DFT results

* In4TeSe2S (Pm), Pb_In (site 4 of 8), on 1 of 16 sublattice sites: DFT (LDA) (remark: doubtful: it includes the strain energy of another functional's geometry) energy of substitution 1.23 eV
* Y5ZrN6 (C2/m), B_N (site 1 of 2), on 1 of 18 sublattice sites: DFT-PBEsol energy of substitution 4.78 eV
* Ti2Ru3RhAl2 (Pmm2), Ni_Ru (next to 2 Al, 2 Rh, 4 Ru and 6 Ti), on 1 of 12 sublattice sites: DFT-PBEsol energy of substitution 0.38 eV
* Pb4SnS2Se3 (R3m), Cl substituting for Se (site 3 of 3), 1 in 12: DFT-HSE06 (remark: doubtful: it includes the strain energy of another functional's geometry) energy of substitution -0.04 eV
* Pd5AuIn4 (P4/mmm), Li_Au, on 1 of 4 sublattice sites: r2SCAN+SOC (remark: doubtful: it includes the strain energy of another functional's geometry) energy of substitution -0.72 eV
* Mo5B3 (Fmmm), Ga substituting for B (10-fold site), 1 in 12: DFT-PBEsol energy of substitution 0.73 eV
* 2H-ScCuO2, Gd_Sc, on 1 of 8 sublattice sites: DFT-HSE06 energy of substitution 1.08 eV
* La4BiAs2Se (P2/m), Mn_Bi, on 1 of 4 sublattice sites: DFT-r2SCAN energy of substitution 4.26 eV